First-principles data

With PBEsol on HSE06 geometries, we obtain for Te on Si's site next to a vacancy of Si in diamond cubic Si [Fd-3m] (charge +1, spin 1/2, about Cs symmetry, nucleus: Si with 4 Si at 2.36 Å, 3.81 Å from the atom with the most spin) (remark: the isotropic part lacks core polarization) a ²⁹Si isotropic hyperfine coupling constant of -18.5 MHz and a b(²⁹Si) (A∥ = a + 2b) of -4.21 MHz. With hybrid DFT (HSE06), we obtain for Si on C's site in 4H-SiC [P63mc] (4H polytype, charge +1, spin 1/2, on the quasi-cubic site of C, about C1 symmetry, nucleus: Si with 3 C at 1.87 to 1.88 Å and 1 Si at 2.16 Å, 2.16 Å from the atom with the most spin) (remark: the isotropic part lacks core polarization) a ²⁹Si isotropic hyperfine coupling constant of 10.6 MHz and a b(²⁹Si) (A∥ = a + 2b) of 0.52 MHz.